| formula | symmetry | case | theory | result |
|---|---|---|---|---|
| MgCN2 | R-3m, #166 | (0001)-plane biaxial strain: +2%, cell clamped out of plane | DFT (r2SCAN) | E_strain 5.217 meV/atom; direction-averaged in-plane stress σ_ip (positive for tension) 3.682 GPa |
| MgSc2Pt2 | Immm | - | revTPSS | density of states within about 0.2 eV of the Fermi energy 0.723 states/eV per atom |